Computed values

Formula & Symmetry & Case & Theory & Remark & Result \\
\hline
Mn impurity at the Σ19 (331)/[11̄0] symmetric tilt boundary of fcc Cu & - & replacing Cu, 0.9 solute atoms per nm² & r²SCAN & - & min. Mn-Cu interatomic distance, d_min 2.56 Å; Bader-analysis charge state of the manganese solute (negative = electrons gained) 0.73 e; dilation normal to the GB plane relative to the clean GB 0.02 Å; moment on the Mn solute atom 3.98 Bohr magnetons \\
bare tetragonal SrTiO3(001), TiO2-ended & - & ordered monolayer of the thiol C18H38S (R-SH → RS* + H*, R = octadecyl, H* on a surface anion), molecules packed at 4.95 per nm², 3 to a cell & rev-vdW-DF2 & protons moved, so the layer isn't quite the equation's product & gauche defect count of the molecular tails 0 per cell; average number of bonds between adsorbate and surface, Nb 1 per molecule; mean bond length between adsorbate S and surface Ti 2.46 Å \\
ordered In₀.₂₅Al₀.₇₅P & P4̄3m & Ta on the In site (Ta_In), alloy with an ordered atomic arrangement & HSE & - & zero-phonon line energy E_ZPL for capture of a hole by the defect with charge 0 1.25 eV; Franck-Condon shift dFC for capture of a hole by a center of charge 0 0.16 eV; ⟨ħω⟩ (h⁺ capture, initial q = 0) 44 meV; lower bound on the HR factor for hole capture at charge 0 3.5; classical barrier height Eb for nonradiative h⁺ capture at q = 0 1.94 eV; Eem (radiative h⁺ capture, initial charge 0) 1.10 eV \\
cerium-doped Ga₂O₃ in the α (R-3c) phase (Ce on 6.25% of Ga sites, 2.6×10²¹ Ce atoms per cm³) & - & periodic neutral impurities, r2SCAN lattice of the undoped host, spin-orbit coupling neglected & TASK on r²SCAN geometries & not checked against measurements; dopant states pin the Fermi level, so the carrier count is an estimate & total spin moment per impurity 0.93 Bohr magnetons; local magnetic moment of Ce 0.87 Bohr magnetons; magnetic moment on the neighbours of Ce -0.04 Bohr magnetons \\
*Ni(CH₂CHCH₂)₂ decomposition to *Ni(CH₂CHCH₂) + *CH₂CHCH₂ over the Si-terminated (111) facet of NiSi₂ already covered by 7.8 Cl adatoms per nm² & - & 1.15 nm² surface supercell & harmonic transition-state theory on r²SCAN+rVV10//rev-vdW-DF2 & the same calculation in rev-vdW-DF2 missed its lab check on clean surfaces' barriers; it may split as it lands; the surface itself rearranges; the layer rearranges into a higher form than its reference, and a lower one may exist; may be too fast, as any rise to the separated fragments isn't counted & decadic logarithm of the forward rate coefficient in s⁻¹ at 200 °C -0.2; decadic logarithm of the forward rate coefficient in s⁻¹ at 300 °C 1.8; decadic logarithm of the forward rate coefficient in s⁻¹ at 400 °C 3.1 \\
H₂O* → OH* + H* step on the (211) facet of Rh precovered with 1.7 hfac per nm² & - & 1.78 nm² cell, hfac: hexafluoroacetylacetonate & r²SCAN+rVV10//rev-vdW-DF2 & not checked against measurements; the layer rearranges into a lower form than its reference; the layer has a lower arrangement that the search missed; the search may have missed a lower arrangement of the layer; the slab's lower magnetic state isn't used & ΔE_rxn (species adsorbed separately) -0.14 eV \\
gas-phase dissociative ionization e⁻ + Pd(OH)(hfac) → Pd(hfac)⁺ + OH + 2 e⁻ & - & hfac: hexafluoroacetylacetonato & B2GP-PLYP-D3(BJ)//ωB97X-D3(BJ) & not checked against measurements & thermochemical threshold at 0 K 11.13 eV \\
C vacancy near the interface of nitridated SiO₂ with the polar faces of 4H-SiC & - & 1.3 Å into the 4H-SiC from interface 1, the Si face, (0001), of 4H-SiC against nitrided SiO2, at a site bonded to 4 Si & r²SCAN & one site in one model; the defect moves or rebonds away from this site; the same calculation in HSE06 missed its lab check & (+2/+1) charge transition level above the VBM of 4H-SiC 1.17 eV; (+1/0) charge transition level above the VBM of 4H-SiC 1.57 eV \\